{"compound": "NbW", "space_group": "P21/m", "method": "DFT (PBE)", "shortest distance between tungsten and a neighbouring atom [Å]": 2.776}
{"compound": "monoclinic NW", "space_group": "C2/m", "method": "DFT (PBEsol)", "shortest distance between tungsten and a neighbouring atom [Å]": 2.066}